Computed values

We ran r2SCAN ΔSCF on r2SCAN+rVV10 geometries on a surface Pt atom (bonded to 9 Pt, and to Si of the adsorbate; 0.2 Å above the adsorbate-free surface's top heavy atom) beside the adsorbed product of the step SiCl4 → SiCl3* + Cl* on bare Pt(111) (coverage 0.94 per nm²) (remark: its lab check passed, but had no case like this; the program warned about the relaxation's electronic state; the product may have lower forms) and found that its Pt 4f7/2 core-level binding energy (CLBE, Fermi-level reference, aligned to one measured peak) is 71.80 eV, its ΔEB(Pt 4f7/2) relative to the substrate line is 0.74 eV, its Pt 4f7/2 initial-state shift vs. the substrate line is 0.21 eV and its screening component of the substrate-referenced platinum 4f7/2 binding-energy shift is 0.53 eV.